DFT results

Crystal  Space group  Case  Theory  Remark  Result
amorphous In-Ga oxide (In:Ga = 3:1)  -  In atom (bonded to 5 O at 2.11 to 2.18 Å), defect-free, quenched sample 2  r2SCAN with semicore states  such values missed their lab check, which had only other elements; a learned potential made the glass; the sign means little, as η is near 1  C_Q(¹¹⁵In) 193 MHz
H-adsorbed Mo(110) (θ = 7.2 H/nm², initially adsorbate-free surface)  -  A = 0.84 nm² per surface cell  RPBE//r2SCAN+rVV10  r2SCAN+rVV10 missed its lab check on level shifts  E_vac − E_F 4.50 eV; Δφ vs. the unmodified surface 0.12 eV
titanium nitride  Fm-3m  dissolved Au, element-rich limits at μ_i = μ_i(pure element) or where a vacancy formation energy reaches zero, other compounds neglected  PBEsol on r2SCAN geometries  the same calculation in r2SCAN missed its lab check  Q (V_N mechanism, equilibrium, Ti-rich, from the most stable site) 3.44 eV; N-rich equilibrium activation enthalpy of diffusion via V_N, with its most stable site as the zero of energy 9.06 eV
rupture of the Si–N linkage of Si(NHSiH3)2(OH)–NHSiH3 (a molecular model of silicon nitride) by H3PO4 and H3O⁺ acting together in water  -  3 further explicit waters, etchant at 1 mol/L, its parts already together, a second alternative to the lowest path found, associative path  ωB97M-V/SMD//B3LYP-D4  this method missed its lab check; ωB97M-V's Si-N barriers are far below those from measured etch rates  ΔG‡(25 °C, largest rise from reactants or any earlier minimum) 43.3 kJ/mol
zinc blende Al0.83Sc0.17N with La on 16.7% of the cation sites  -  stress-free, one quasi-random Al32Sc8La8N48 cell  r2SCAN+rVV10  -  effective coordination number around N 3.4; average first-shell bond length of N 1.959 angstrom
near-interface oxygen vacancy in a-SiO2/a-InGaZnO4  -  1.3 Å into the amorphous InGaZnO4 from interface 1, total charge +2, reaction: H in the O vacancy + H on a nearby anion → the vacancy + H2  HSE06  one path at one site in one model; not checked against measurements  forward activation energy 0.58 eV; reverse energy barrier 0.10 eV; ΔE = E_final − E_initial 0.48 eV
loss of H⁺ from [Ga(C2O4)(H2O)4]⁺ to give [Ga(C2O4)(OH)(H2O)3] in water  -  ligand, in any protonation state: oxalate  ωB97M-V/C-PCM//B3LYP-D4 with no outer waters and a literature proton hydration energy  the same calculation in ωB97M-V/SMD missed its lab check  negative base-10 logarithm of the acid dissociation constant at 25 °C -6.2
LaF3 (0001)  -  reaction La* + 3 F* + NH3(g) → La vacancy + LaF3(NH3)(g) at a top La atom (originally bonded to 9 F), A = 1.33 nm² per surface cell  rev-vdW-DF2//r2SCAN+rVV10  not checked against measurements  energy change of the overall reaction per etched atom 4.42 eV
amorphous InGaZnO4 of low density (5.24 g/cm³)  -  In atom (bonded to 4 O and 1 H; to 5 O without the defect; 1.90 Å from the defect) at an O vacancy holding one H (charge +1; as H on metal; the missing O was bonded to 2 In and 1 Ga; nearest metals In at 2.0 Å, Ga at 2.0 Å, In at 2.1 Å, Ga at 3.0 Å and In at 3.5 Å)  r2SCAN  not checked against measurements; a learned potential made the glass; without the cell's charged background, about 0.2 eV higher per unit of positive charge; with the core hole its sign may differ  initial-state In 1s core-level shift (CLS) from the mean In binding energy in the defect-free film 0.38 eV; change in the atom's initial-state In 1s binding energy on introducing the defect 0.45 eV
Mo substituting for Nb at a (11-20)-oriented 180° domain wall in R3c LiNbO3  -  Y domain wall, defect in charge state +1 at fractional (0.5, 0.5, 0.5) of the non-polar rhombohedral parent cell, 82 Å² of wall area per defect  r2SCAN on r2SCAN+rVV10 geometries  not checked against measurements; uncorrected for its images' field, which can attract the wall  activation energy for the domain wall to step through the defect (easier direction) 0.204 eV; E_a for the wall step through the defect, harder direction 0.204 eV; overall DW propagation barrier across the defect site (easier direction) 0.318 eV; ΔE_barrier for the DW to pass the defect, overall, harder direction 0.319 eV
H at an interstitial site in amorphous In-Ga-Zn oxide (In:Ga:Zn = 5:1:3 at. ratio)  -  site average  DD-PBE0  a learned potential made the glass; not checked against measurements; leaves out levels buried in the valence band, so may be too shallow; some of its traps are shallow in r2SCAN, and may ionise in a larger cell  filled Kohn-Sham defect level relative to the conduction band minimum (charge -1, as a hydroxyl beside two trapped electrons) -1.19 eV
normal Si-Si linkage near the interface of Si-lattice-matched strained Si0.75Ge0.25(001) with SiO2  -  1.6 Å into the Si0.75Ge0.25 from interface 1, total charge 0, reaction: Si-Si + H2 → Si-H + H-Si  HSE06 + transition-state theory with a kT/h prefactor  one path at one site in one model; not checked against measurements  decadic logarithm of the ZPVE-corrected rate constant of the reverse reaction in s⁻¹ at 125 °C -6.7; decadic logarithm of the ZPVE-corrected rate constant of the reverse reaction in s⁻¹ at 400 °C 1.5
polar orthorhombic (Pca21) ZrO2 with Zn on 3.12% of the cation sites and compensating vacancies on 1.56% of the O sites  -  (001) film at 0% biaxial strain, one quasi-random Zr31ZnO63 cell  LDA  not checked against measurements  average clamped static dielectric constant 24.7; low-frequency dielectric constant along the growth direction at constant strain 26.9; mean optical dielectric constant 5.45; static dielectric constant for E ∥ a (long axis), clamped cell 21.0; static dielectric constant along b at fixed strain 26.4; static dielectric tensor component ε_33 at fixed strain, with 3 along the polar axis c 26.9
cubic aluminum phosphide  -  Co at the Al position, charge state -1, 3 unpaired electrons, free-carrier scattering neglected, defect concentration 1 × 10²⁰ cm⁻³, T = 300 K, RTA  r2SCAN + T-matrix and Boltzmann transport  this method missed its lab check on dopants that give free carriers; the defect's scattering is probably a little low; leaves out scattering by the defect's spin or reorientation  upper cutoff frequency for 50% of the cumulative phonon thermal conductivity 2.5 THz; MFP below which phonons contribute 50% of the lattice thermal conductivity 230 nm
gas-phase reaction BiH2(hmds) → BiH + SiMe3(NHSiMe3)  -  hmds: bis(trimethylsilyl)amido  PBE0-D3(BJ)  not checked against measurements; the products need a change of spin  single-step barrier height in enthalpy at 298 K 133.7 kJ/mol; single-step entropy of activation, ΔS‡, at 298 K and 1 bar 2 J/(mol K)
copper  Fm-3m  B-S pair (interstitial B and S on Cu's site), 4.05 Å pair in a 108-site cell, 1 host atom common to both first shells, B–Cu coordination number 6  r2SCAN  -  distance of the sulfur atom from its nominal lattice position 0.14 angstrom
reactant complex of the gas-phase reaction Mo(cyclo[CH2CHCHCHCHCHCH])(CO)2 + C6H5OH → MoH(cyclo[CH2CHCHCHCHCHCH])(OC6H5)(CO)2  -  singlet; second reactant: a molecular model of a phenolic hydroxyl; surface modeled: an oxidised carbon mask, or a resist  PBE0-D3(BJ)//ωB97X-D3(BJ)  not checked against measurements  ΔH(298 K) relative to separated reactants -81.8 kJ/mol
amorphous SiO2 with 4.1 OH per nm²  -  reaction Ru(chd)(CO)3 → Ru(chd)(CO)2* + CO (Ru(chd)(CO)3 = tricarbonyl(1,3-cyclohexadiene)ruthenium) at a full inhibitor layer of trimethoxy(propyl)silane (bound by Si(nPr)(OMe)3 + H* → SiC5H13O2* + CH4O; 2.8 per nm²), less one molecule per cell,, 1.45 nm² cell  ωB97M-V//r2SCAN+rVV10  not checked against measurements; an unconfirmed saddle; one patch of a glass that a learned potential made; the slab has a lower form  ΔE_TS (vs. separated reactants) 0.68 eV; reaction barrier from the adsorbed state 1.44 eV; ΔE‡ shift of the TS level by the inhibitor (inhibited − uninhibited, best site on each) 0.08 eV
gaseous IrI  -  name: iridium monoiodide  r2SCAN-D4//ωB97X-D3(BJ)  the singlet is spin-contaminated, so the true gap is probably about twice this  singlet–triplet splitting ΔE_ST (singlet minus triplet, no ZPE) 0.36 eV
Cu in place of one Co atom in the top plane of the ferromagnetic Co(0001) surface  -  -  RPBE on rescaled rev-vdW-DF2 geometries  the same calculation in rev-vdW-DF2 missed its lab check on pure metals  Cu-on-Co substitutional formation energy E_form with chemical potentials from the elemental solids (Co ferromagnetic) 0.11 eV; segregation energy E_seg with respect to the same type of site at a depth of 4.0 Å (negative if this site is favoured) -0.34 eV
zirconium diboride  P6/mmm  Al at the Zr position, element-rich limits at μ_i = μ_i(pure element) or where a vacancy formation energy reaches zero, other compounds neglected  PBEsol on r2SCAN geometries  not checked against measurements; may not be converged with the cell's size  defect formation energy of dissolved Al, Zr-rich chemical potentials, bulk Al reference 3.56 eV; defect formation energy of dissolved Al, B-rich chemical potentials, bulk Al reference 0.32 eV
monolayer SnSe (SnS type)  -  at -2% strain along the armchair axis with the other axis held, uniform polarization reversal at fixed lattice, at the transition state  r2SCAN+rVV10  not checked against measurements  shortest Sn-Se bond distance (Sn coordination number 5) 2.68 angstrom; max. Sn-Se distance (Sn CN = 5) 3.16 angstrom
Lu5NiPb3  P63/mcm  crystal structure from r2SCAN  LAK  -  resistivity–mean free path product for transport along a, constant-λ approximation 29.2 ×10⁻¹⁶ Ω m²; ρ₀λ product along c (constant mean free path approximation) 16.3 ×10⁻¹⁶ Ω m²; ρλ (constant λ, from direction-averaged σ) 23.1 ×10⁻¹⁶ Ω m²
O2 molecule at an interstitial site in amorphous InGaZnO with an In:Ga:Zn ratio of 5:1:6  -  void-adjacent site average, E_F = E_CBM, vs. O2(g)  HSE06 (relaxed in HSE06)  a learned potential made the glass; not checked against measurements, and a related check on crystals missed; without dispersion  formation energy at charge 0 1.23 eV; formation energy at charge -1 0.53 eV